Computed values

| formula | symmetry | case | functional | remark | ΔE$_{f}$ [eV atom⁻¹] |
|---|---|---|---|---|---|
| HfTaSSe3 | Pm | sheet, 1 layer | PET-OMAD-S (machine-learned potential) | doubtful: it includes the strain energy of another functional's geometry | -1.10 |
| RbCuO$_{2}$ | C2/c, no. 15 | - | PBEsol | - | -1.04 |
| Ba$_{2}$SrO$_{3}$ | Fddd, no. 70 | - | vdW-DF-cx | doubtful: it includes the strain energy of another functional's geometry | -3.00 |
| Pb$_{5}$Se$_{2}$Te$_{3}$ | I4/mmm, no. 139 | - | LDA | doubtful: it includes the strain energy of another functional's geometry | -0.39 |